Crystal	Space group	Functional	Remark	Result
tetragonal InNaTe2	#140	DFT (r2SCAN)	no self-trapped carrier was found	self-trapping energy for holes 0.00 eV
orthorhombic BaZnOS (barium zinc oxysulfide)	#63	r²SCAN+rVV10	no self-trapped carrier was found	self-trapping energy for holes 0.00 eV
tetragonal PbB2Se4	#97	DFT (r2SCAN)	no self-trapped carrier was found	self-trapping energy for holes 0.00 eV
monoclinic Bi4Sb2S9	#15	r²SCAN+rVV10	no self-trapped carrier was found	self-trapping energy for holes 0.00 eV
trigonal KGeIO6	#149	DFT (r2SCAN)	-	self-trapping energy for holes 1.057 eV; separation between the STH level and the top of the valence band 2.90 eV
monoclinic Al2Ag2Se3S	#5	DFT (r2SCAN)	no self-trapped carrier was found	self-trapping energy for holes 0.00 eV
GeSi2O6	C2	DFT (r2SCAN)	-	self-trapping energy for holes 0.765 eV; separation between the STH level and the top of the valence band 2.13 eV
monoclinic Lu3LaS6	#11	DFT (r2SCAN)	no self-trapped carrier was found	self-trapping energy for holes 0.00 eV